Calculated properties

With HSE, we obtain for TiN [P-62m] a lowest zone-center optical phonon frequency (negative if imaginary) of 177.7 cm-1.